First-principles data

| compound | space group | case | theory | result |
|---|---|---|---|---|
| tetragonal ordered Mg0.75Zn0.25O | P4/mmm, No. 123 | - | r2SCAN | a-axis length 2.984 Å; lattice parameter c 8.430 Å; ρ 4.476 g/cc; average nearest-neighbor distance ⟨d_NN⟩ 2.098 Å |
| rhombohedral ordered Sc0.5In0.5N | R-3m, No. 166 | biaxially strained by +0.75% in the (0001) plane | PBEsol | a-axis length 3.259 Å; lattice parameter c 31.27 Å; ρ 6.503 g/cc; average nearest-neighbor distance ⟨d_NN⟩ 2.275 Å; minimum distance from Sc to its nearest neighbors 2.242 Å; longest Sc–neighbour distance in the first coordination sphere 2.275 Å |